ωB97M-V without VV10//ωB97X-D3(BJ) gives gaseous CHClBr (name: bromochloromethyl radical) a dipole moment of 0.80 D.
PBE0-D3(BJ) predicts that gaseous CuMe has a dipole moment of 1.86 D, a HOMO energy of -6.29 eV, a calculated HOMO-LUMO gap of 4.52 eV, a zero-point energy of 91.1 kJ/mol, a standard entropy at 298 K of 245 J/(mol K) and a harmonic wavenumber of the strongest infrared band of 673 cm-1.
ωB97M-V without VV10//ωB97X-D3(BJ) predicts that gaseous IrO2H2 (name: dihydridodioxoiridium) has a dipole moment of 1.92 D.
PBE0-D3(BJ) predicts that gaseous VH4 has a dipole moment of 0.00 D, a HOMO energy of -8.00 eV, a calculated HOMO-LUMO gap of 4.41 eV, a zero-point energy of 57.8 kJ/mol, a standard entropy at 298 K of 241 J/(mol K) and a harmonic wavenumber of the strongest infrared band of 1807 cm-1.
PBE0-D3(BJ) predicts that gaseous ZnCl(NEtMe) has a dipole moment of 2.41 D, a HOMO energy of -6.07 eV, a calculated HOMO-LUMO gap of 5.32 eV, a zero-point energy of 290.8 kJ/mol, a standard entropy at 298 K of 392 J/(mol K) and a harmonic wavenumber of the strongest infrared band of 2965 cm-1.
ωB97M-V without VV10//ωB97X-D3(BJ) gives gaseous ZnFCl (name: chlorofluorozinc) a dipole moment of 0.62 D.
ωB97M-V without VV10//ωB97X-D3(BJ) predicts that gaseous P(CF3)2 (name: bis(trifluoromethyl)phosphorus) has a dipole moment of 1.46 D.
ωB97M-V without VV10//ωB97X-D3(BJ) gives gaseous ReO2(OH) (name: hydroxodioxorhenium) a dipole moment of 3.82 D.